CdZnO2 [Pmn21] / MACE-MPA-0 (machine-learned potential) / ΔH_f -1.34 eV/atom
tetragonal SnTiPb2O6 [P4/mmm, No. 123], at a pressure of 9 GPa / mBJ (remark: doubtful) / directional harmonic mean hole mass ⟨1/m_h*⟩⁻¹ 0.581 mₑ
paraguanajuatite (Bi2Se3) / LDA (remark: doubtful: the gap is so narrow that the bands may be crossed or inverted) / theoretical smallest direct gap 0.036 eV [experiment: band gap 0.28 eV (tetradymite type)]
tetragonal La2S2Te [I4/mmm, No. 139], at a pressure of 4 GPa / PBE+D3 / theoretical electronic band gap 0.95 eV